## tetragonal silver(II) oxide (P42/mmc), (001) biaxial strain, ε = -0.8%
PET-OMAD-S (machine-learned potential) results
ΔE vs. the undeformed cell: 0.450 meV/atom
⟨σ_∥⟩ (tension positive): -0.626 GPa

## trigonal ordered Hf0.5Zr0.5N (P-3m1), ordered P-3m1 structure with 12% unlike-atom pairs
MS2 results
remark: doubtful: it includes the strain energy of another functional's geometry
energy per atom referenced to the P3m1 atomic arrangement: 1.419 meV/atom

## hexagonal Nb3Al3C5 (P63/mmc)
PBE results
theoretical E_g: 0.0 eV

## zinc-blende InP (F-43m)
r2SCAN results
m_e*: 0.07 mₑ
lab value: electron mass 0.077 m_e (at Γ)